Simulation summary

Task: estimate the DFT-PBEsol result for hexagonal NaLaAg10 in P6/mmm, #191.
Answer: cell volume per atom 20.1 Å^3/atom

Task: estimate the PET-OMat-S (machine-learned potential) result for orthorhombic Si2CSn in Pmm2, #25 (pressurized to 5 GPa).
Answer: cell volume per atom 17.0 Å^3/atom

Task: estimate the DFT-PBEsol result for GeSi3O8 in P-4 (+1.6% biaxial strain in the (001) plane).
Answer: cell volume per atom 15.7 Å^3/atom

Q: What does DFT-PBEsol give for cubic Mn3SnC in Pm-3m, #221 (biaxially strained by +2.4% in the (111) plane)?
A: The cell volume per atom is 11.7 Å^3/atom.

Q: What does PBEsol+D3(BJ)-ATM give for tetragonal Sr2RuNbO6 in I4/m, #87 (biaxially strained by -0.75% in the (001) plane)?
A: The cell volume per atom is 12.0 Å^3/atom.

Q: What does rigid-ion Morse (force field) give for normal spinel Mg2TiO4 (pressurized to 5 GPa)?
A: The cell volume per atom is 10.5 Å^3/atom.

Task: estimate the SevenNet-0 (machine-learned potential) result for monoclinic Li4Co3OF8 in Cm, #8 (biaxially strained by +2% in the (100) plane).
Answer: cell volume per atom 10.2 Å^3/atom

Task: estimate the SevenNet-l3i5 (machine-learned potential) result for hexagonal NaCuAs in P63/mmc, #194.
Answer: cell volume per atom 20.7 Å^3/atom

Task: estimate the DFT-PBEsol result for cubic TiPd2Hg in Fm-3m, #225.
Answer: cell volume per atom 16.0 Å^3/atom

Task: estimate the DFT-r2SCAN result for trigonal Hf5VCN5 in P3m1, #156 (pressurized to 8 GPa).
Answer: cell volume per atom 11.0 Å^3/atom

Task: estimate the GFN1-xTB (tight binding) result for monoclinic IrNi3Si4 in Pm, #6 (biaxially strained by -1% in the (100) plane) (remark: doubtful: it relaxed to a cell whose proportions differ from the given one's by over 8%).
Answer: cell volume per atom 14.1 Å^3/atom

Q: What does GFN1-xTB (tight binding) give for cubic Ti4C3N in Pm-3m, #221?
A: The cell volume per atom is 9.7 Å^3/atom.